First-principles data

optB86b-vdW on r²SCAN geometries gives Ca at the Nb position in hexagonal niobium disilicide (NbSi<sub>2</sub>) in P6<sub>2</sub>22 (rich limits from the elemental reference phases or the onset of spontaneous vacancy formation, neglecting secondary compound phases) (remark: not checked against measurements) a Ca impurity formation energy in the Nb-rich limit, referenced to bulk Ca of 2.72 eV and a Ca impurity formation energy in the Si-rich limit, referenced to bulk Ca of 1.12 eV. DFT (r2SCAN) gives Na at the W position in cubic tungsten mononitride (WN) in Pm-3m (remark: not checked against measurements) a solution energy of Na relative to bulk Na and bulk W of 3.48 eV.